Calculated properties

Formula	Space group	Functional	Remark	Enthalpy of formation [eV per atom]
Sc2Rh4ZnSn	R-3m	PBEsol	-	-0.87
Pd$_{8}$Zn$_{2}$Bi	C2/m, no. 12	PET-OMat-S (machine-learned potential)	-	-0.33
half-Heusler TiNiPb	F-43m	HSE06	-	-0.30
Ca2LaLuCu2Se6	Pm	PBEsol	-	-1.49
In$_{3}$Al$_{3}$P$_{2}$As$_{4}$	P3m1, no. 156	r2SCAN	-	-0.49
AgZn5	P4/mmm	LAK	doubtful: it includes the strain energy of another functional's geometry	0.06
HgCdSeTe	Pmn2$_{1}$, no. 31	PBEsol	-	-0.33
La$_{3}$Cu$_{4}$Ga$_{4}$	I$\bar{4}$3m, no. 217	WC	doubtful: it includes the strain energy of another functional's geometry	-0.38
Mg$_{2}$Zn$_{4}$Se$_{5}$S	P1, no. 1	r2SCAN	-	-1.06
Hf4ZrC4	I4/m	r2SCAN	-	-1.06
Ca$_{6}$SnSiO$_{2}$	P4/mmm, no. 123	r2SCAN	-	-1.73
Rh4CoPtAl6	P4/mmm	PET-OMat-S (machine-learned potential)	-	-0.97
LiAuH$_{2}$S$_{2}$	Pm, no. 6	r2SCAN	-	-0.39
Sc$_{6}$AlGaO	P4$_{2}$/mmc, no. 131	LDA	doubtful: it includes the strain energy of another functional's geometry	-1.07
Pt$_{3}$PdNi$_{4}$	Pmm2, no. 25	optPBE-vdW	doubtful: it includes the strain energy of another functional's geometry	0.01
SrVMnP$_{2}$	I$\bar{4}$m2, no. 119	PET-OMat-S (machine-learned potential)	-	-0.82